gaseous Fe(acac)3, acac: acetylacetonato by PBE0-D3(BJ) (remark: a ground state's spin is unsure) -> closest Fe-O separation between the central atom and its ligands 2.007 Å, longest iron-oxygen distance from centre to ligand 2.017 Å, intrinsic atomic orbital (IAO) charge of the central Fe atom 1.85 e, Bader partial charge on the Fe centre 2.00 e